DFT results

Task: estimate the DFT-HSE06 result for CsGaC2O6 (P-1).
Answer: volume per atom 14 Å³/atom